Simulation summary

monoclinic Ga1 O8 V3 [No. 8] (in the ferromagnetic phase) was studied in DFT-PBEsol, where its magnetic moment equals 0.17 μ_B/atom.